DFT results

r2SCAN run on TiVMoMn (P4mm) finished: net magnetic moment μ = 0.0 Bohr magnetons per atom
r2SCAN run on NiAs-type TiSb (P63/mmc) finished: net magnetic moment μ = 0.0 Bohr magnetons per atom
r2SCAN run on Fe3Ni6Ge (P21/m) finished: net magnetic moment μ = 1.2 Bohr magnetons per atom
r²SCAN+U+rVV10 run on CsTlMn2Br6 (C2/c) finished: net magnetic moment μ = 0.0 Bohr magnetons per atom
r²SCAN+U run on Rb2UI4F2 (C2/m) finished: net magnetic moment μ = 0.2 Bohr magnetons per atom
r2SCAN run on V2Ru3Pt3 (Pmmm) finished: net magnetic moment μ = 0.0 Bohr magnetons per atom
r2SCAN run on La3Fe7B2 (R-3m) finished: net magnetic moment μ = 0.0 Bohr magnetons per atom
r2SCAN run on SrMnSbF (P4/nmm) finished: net magnetic moment μ = 0.0 Bohr magnetons per atom